{"compound": "clean TiN(100) slab", "system": "F atom (in F5Mo; bonded to Mo, and to Ti of the surface; one of 4 alike) of the adsorbed product of the step MoF6 → MoF5* + F*, coverage 0.86 per nm²", "method": "r2SCAN ΔSCF on r2SCAN+rVV10 geometries", "remark": "its lab check passed, but had no case like this; the program warned about the relaxation's electronic state; may be in another magnetic state; the product may have lower forms; may include a change of magnetic state", "binding energy Eb of the fluorine 1s level with respect to the Fermi energy after calibration to one experimental line [eV]": 684.02}